First-principles data

Calculations on Ba2ZnO3 [C2/c] with r²SCAN yield a strongest infrared line of 251 cm-1, a strongest infrared line's intensity of 679 km/mol, a total infrared intensity of 3718 km/mol and a highest polar longitudinal frequency of 613 cm-1. Calculations on BiMgRuO6 [P-31c] (at 300 K) with r²SCAN yield a cubic forces at classical thermal displacements percent of harmonic of 14, a four phonon percent of heat carrying phonons scattering of 5 and a tunnelling percent of conductivity of 7. Calculations on TiS5 [Cmcm] with r²SCAN+rVV10 yield a theoretical band gap of 0.00 eV. With r²SCAN+U+rVV10, we obtain for dichromium pentoxide [Pmmn] (at a temperature of 300 K) a median speed (heat carriers along the worst direction) of 1.6 km/s and a median lifetime (heat carriers along the worst direction) of 12 ps. With r²SCAN + spin-orbit coupling, we obtain for holes in barium ditelluride [I4/mcm] (remark: The undoped crystal's own electrons and holes change the coefficient by 10 μV/K or more up to 10¹⁸ per cm³ at 600 K and up to 10¹⁹ at 900 K, and the second set's often at heavier doping and lower temperature too. Those values hang on the gap, and on giving electrons and holes the same relaxation time. r2SCAN usually makes a gap too narrow. HSE06 gives these bands a gap of 1.06 eV) a Seebeck coefficient at 600 K (doping 1e+18 per cm³) of 500 μV/K, a Seebeck coefficient at 600 K (doping 1e+19 per cm³) of 317 μV/K, a Seebeck coefficient at 600 K (doping 1e+20 per cm³) of 143 μV/K and a Seebeck coefficient at 600 K (doping 1e+21 per cm³) of 48 μV/K. Calculations on Ca3Ta2O8 [I41/a] with r²SCAN yield a strongest Raman line of 804 cm-1, a strongest Raman line percent of area of 21, a strongest Raman line efficiency of 150 ×10⁻⁹ per cm per sr, a total Raman efficiency of 740 ×10⁻⁹ per cm per sr and a mean electronic permittivity of 3.88. With r²SCAN, we obtain for Al4GeO8 [C2/m] (at a temperature of 300 K) a cubic forces at classical thermal displacements percent of harmonic of 12, a four phonon percent of heat carrying phonons scattering of 3 and a tunnelling percent of conductivity of 2. Calculations on LaIr2As2 [P4/nmm] with r²SCAN yield a nearest neighbours (Ir–As) of 2.45 Å and a nearest neighbours (La–As) of 3.27 Å. With r²SCAN+rVV10 and r²SCAN, we obtain for Ag4TiTe4 [I-42m] (remark: signs depend on the cell's orientation) a piezoelectric stress coefficient (e14) of -0.21 C/m² and a piezoelectric stress coefficient (e36) of -0.10 C/m². Calculations on Sr4IrO6 [R-3c] with r²SCAN yield a mean phonon frequency of 270 cm-1, a Debye temperature of the mean phonon frequency of 519 K, a widest phonon gap of 8 cm-1, a zero point energy of 50.3 meV/atom and an isochoric specific heat at 298 K of 0.364 J/(g K). Calculations on CsErP2O7 [P21/c] with r²SCAN yield a mean phonon frequency (Cs) of 57 cm-1, a mean phonon frequency (Er) of 141 cm-1, a mean phonon frequency (P) of 647 cm-1 and a mean phonon frequency (O) of 504 cm-1. Calculations on defect chalcopyrite HgIn2Te4 (at a temperature of 300 K) with r²SCAN+rVV10 yield a lattice thermal conductivity of 1.5 W/(m K), an isotopically pure lattice thermal conductivity of 1.5 W/(m K), a lattice thermal conductivity in 100 nm grains of 0.93 W/(m K), a lattice thermal diffusivity of 1.3 mm²/s, an isochoric heat capacity of 1.15 MJ/(m³ K) and a heat capacity weighted anharmonic linewidth percent of frequency of 1.6. Calculations on conduction-band electrons in Ag2MgTiSe4 [I-4] with r²SCAN + spin-orbit coupling (remark: The undoped crystal's own electrons and holes change the coefficient by 10 μV/K or more up to 10¹⁸ per cm³ at 900 K, and the second set's often at heavier doping and lower temperature too. Those values hang on the gap, and on giving electrons and holes the same relaxation time. r2SCAN usually makes a gap too narrow. HSE06 gives these bands a gap of 2.02 eV) yield a highest power factor over relaxation time (300 K) of 12 ×10¹⁰ W/(m K² s), a highest power factor over relaxation time (600 K) of 24 ×10¹⁰ W/(m K² s) and a highest power factor over relaxation time (900 K) of 32 ×10¹⁰ W/(m K² s). With r²SCAN + spin-orbit coupling, we obtain for conduction-band electrons in CuMg2GaS4 [I-42m] a Seebeck coefficient at 900 K (doping 1e+18 per cm³) of -471 μV/K, a Seebeck coefficient at 900 K (doping 1e+19 per cm³) of -278 μV/K and a Seebeck coefficient at 900 K (doping 1e+20 per cm³) of -129 μV/K. Calculations on SrCrSi4O10 [P4/ncc] with r²SCAN+U yield a rms displacement along one axis at 298 K (Sr) of 0.093 Å, a rms displacement along one axis at 298 K (Cr) of 0.086 Å, a rms displacement along one axis at 298 K (Si) of 0.079 Å and a rms displacement along one axis at 298 K (O) of 0.123 Å. With HSE06 + spin-orbit coupling, we obtain for holes in Sr2MgSb2 [Cmc21] a Seebeck coefficient at 300 K (doping 1e+18 per cm³) of 447 μV/K, a Seebeck coefficient at 300 K (doping 1e+19 per cm³) of 258 μV/K, a Seebeck coefficient at 300 K (doping 1e+20 per cm³) of 104 μV/K and a Seebeck coefficient at 300 K (doping 1e+21 per cm³) of 24 μV/K.